Calculations on Pca2₁ Hf0.5Zr0.5O2 with Si on 3.12% and Ce on 3.12% of the cation sites (fully relaxed, one Hf15Zr15SiCeO64 special quasirandom structure (SQS), single-domain, x_1 along the long axis and x_3 along P, with P referenced to fluorite) with HSE06 (remark: not checked against measurements) yield a piezoelectric coefficient d33 of -1.1 pm/V, a piezoelectric coefficient d31 of -4.1 pm/V, a piezoelectric coefficient d32 of -2.1 pm/V, a piezoelectric coefficient d15 of -2.8 pm/V, a piezoelectric coefficient d24 of 7.6 pm/V and a clamped-film piezoelectric coefficient d33,f along c of -3.00 pm/V.
Calculations on Si-Si bond cleavage in Si(SiH3)2F-SiH3 (a cluster model of silicon) by NH2O⁻ in aqueous solution (3 additional explicit water molecules, 1 M etchant, associative mechanism) with PBE0-D3(BJ)/SMD//B3LYP-D4 (remark: this method missed its lab check; no saddle was found, so a constrained structure stands in for it) yield a Gibbs energy of activation Δ‡G for TS1 measured from the isolated reactants (formation of the Si-O bond, 25 °C) of 32.9 kJ/mol.
Calculations on the transition state of the gas-phase ligand exchange Ru(dmpd)2 + AlCl3 → Ru(dmpd)Cl + Al(dmpd)Cl2 (singlet path, step 1 of 2; dmpd: 2,4-dimethylpentadienyl) with ωB97X-D3(BJ) yield an imaginary frequency magnitude of 76 cm⁻¹ and a Hirshfeld charge of the first reactant fragment of 0.43 e.
With r²SCAN+rVV10, we obtain for a C atom (bonded to 3 H and C) of intact adsorbed Pt(MeCp)Me3 on bare (0001) face of beta-Si3N4 (coverage = 0.67/nm2) (remark: the surface is metastable, as it has a lower form; partly dissociated, with a bond stretched by over 18%; at best metastable, as a reacted form is lower) a carbon–hydrogen bond length of 1.09 Å, a C-C bond distance of 1.49 Å and a height above the topmost non-hydrogen atom of the adsorbate-free surface of 5.0 Å.